Computed values

Al2O3/GaN(0001), Ga vacancy (charge +2; spin moment 1 μB; 3.4 Å into the GaN from the interface at the Ga face (0001) of GaN; nearest its centre are N at 0.7 Å, N at 1.7 Å and N at 1.8 Å) in a stack
functional: PBEsol on HSE06 geometries
remark: atoms' shifts narrowly missed their lab check; one small model of the interface; the glass has partly ordered; includes a wider rearrangement of the stack; atoms move off their sites
defect-induced initial-state Ga 2p CLS of a single atom at 3.3 Å from the centre of the defect: 0.41 eV
defect-induced initial-state N 1s CLS of a single atom at 3.3 Å from the centre of the defect: 0.08 eV
defect-induced initial-state Ga 2p CLS of a single atom at 3.4 Å from the centre of the defect: 0.61 eV

SiO2 on the polar faces of Al0.25Ga0.75N, Ga dangling bond (backed by three N) (charge -1; 0.2 Å into the Al0.25Ga0.75N from the interface at the metal face (0001) of Al0.25Ga0.75N; nearest its centre are Ga at 0.0 Å, N at 2.2 Å and N at 2.2 Å) in a stack
functional: PBEsol on HSE06 geometries
remark: atoms' shifts narrowly missed their lab check; one small model of the interface
defect-induced initial-state Ga 2p CLS of a single atom at 0.0 Å from the centre of the defect: -1.04 eV
initial-state ΔBE(N 1s) due to the defect (single atom, lower ΔBE of 2 site types 2.2 Å from defect center): -1.00 eV
defect-induced initial-state N 1s binding-energy shift for one atom 2.2 Å from the defect center (higher-valued of 2 site types at that distance): -0.91 eV
defect-induced initial-state N 1s CLS of a single atom at 2.3 Å from the centre of the defect: -0.82 eV
defect-induced initial-state O 1s CLS of a single atom at 3.1 Å from the centre of the defect: -0.40 eV
defect-induced initial-state Al 2p CLS of a single atom at 3.1 Å from the centre of the defect: -0.59 eV